Calculated properties

compound  symmetry  case  functional  result
AsTe  Fm-3m  -  optB88-vdW  density of states within about 0.4 eV of the Fermi energy 0.561 states/eV per atom
LaGeI  P-3m1  neutral O in an interstitial position, calculated in a cell of 24 atoms  r²SCAN+D3(BJ)  max. displacement of host atoms 0.561 angstrom